Task: estimate the AM05 result for Al4PbBaS8 [P422].
Answer: energy of mixing from BaAl2S4 and PbAl2S4 in the P4/nbm structure 3.536 meV/atom